DFT results

We ran GGA-PBEsol on the (110) surface of Zn₂CoSc₃ [P4/mmm] (9.0 Å film) (remark: doubtful) and found that its max. atomic spin moment m_s is 0.000 μ_B.
We ran LDA on Cr₂AsPS₈ [Cm] and found that its max. atomic spin moment m_s is 2.467 μ_B.
We ran GGA-PBEsol on the (100) surface of KNaSmTaO5 [P4/nmm] (11.3 Å film) and found that its max. atomic spin moment m_s is 4.998 μ_B.
When Li3Tl12SF14 [P1] is calculated with PBEsol+D3(BJ), the max. atomic spin moment m_s is 0.377 μ_B.